{"formula": "wurtzite GaN", "sg": "P63mc", "case": "Cd on Ga's site next to Ge on Ga's site, charge +1, spin 1/2, about C1 symmetry, nucleus: Cd with 4 N at 2.13 to 2.27 Å, part of the defect, 2.27 Å from the atom with the most spin", "xc": "r2SCAN on HSE06 geometries", "remark": "the isotropic part lacks core polarization", "A_iso(¹¹¹Cd) [MHz]": 277, "anisotropic ¹¹¹Cd hyperfine coupling constant b (A∥ = a + 2b) [MHz]": -33.7}
{"formula": "4H-silicon carbide", "case": "substitutional Cd on the Si site (CdSi), 4H polytype, charge 0, spin 1, on the hexagonal site of Si, about Cs symmetry, nucleus: Cd with 4 C at 2.11 to 2.20 Å, part of the defect, 2.18 Å from the atom with the most spin", "xc": "hybrid DFT (HSE06)", "remark": "the isotropic part lacks core polarization", "A_iso(¹¹¹Cd) [MHz]": 327, "anisotropic ¹¹¹Cd hyperfine coupling constant b (A∥ = a + 2b) [MHz]": 42.2}